{"formula": "silanol-terminated SiO2(101) in the α-cristobalite structure, αOH = 4.9 OH/nm² (single silanols only)", "case": "reaction O-ZnCl* + H → O-Zn* + HCl (ligand's removal by a hydrogen atom; following O-H* + ZnCl2 → O-ZnCl* + HCl; the grafted Zn is bonded to one O and one OH of the surface), 1.63 nm² cell", "xc": "transition-state theory on HSE06-D3(BJ)//r2SCAN+rVV10", "remark": "not checked against measurements", "base-10 logarithm of the per-site rate (s⁻¹, per free site) of barrier crossing from the gas at 1 Torr and 100 °C": -1.7, "base-10 logarithm of the per-site rate (s⁻¹, per free site) of barrier crossing from the gas at 1 Torr and 200 °C": -0.1, "base-10 logarithm of the per-site rate (s⁻¹, per free site) of barrier crossing from the gas at 1 Torr and 300 °C": 0.8, "base-10 logarithm of the per-site rate (s⁻¹, per free site) of barrier crossing from the gas at 1 Torr and 400 °C": 1.5}
{"formula": "hydrogen-terminated germanium (111) with one Ge-H bond per top-layer atom", "case": "etch step (*Ge)GeBr3 + H2O(g) → *GeH + GeBr3(OH)(g) (H2O breaking the last Ge-Ge back bond), 1.25 nm² cell", "xc": "transition-state theory on HSE06-D3(BJ)//r2SCAN+rVV10", "remark": "r2SCAN+rVV10 missed its lab check on barriers; a barrierless path may exist; a lower path may exist; its electronic state is in doubt", "log10 reaction rate (s⁻¹ per free site, from gas, 1 Torr, 25 °C)": -35.0, "log10 reaction rate (s⁻¹ per free site, from gas, 1 Torr, 250 °C)": -19.0, "log10 reaction rate (s⁻¹ per free site, from gas, 1 Torr, 600 °C)": -10.3, "base-10 logarithm of the first-order rate constant in s⁻¹ for reaction of the adsorbed reactant at 25 °C": -29.8, "base-10 logarithm of the first-order rate constant in s⁻¹ for reaction of the adsorbed reactant at 250 °C": -12.4}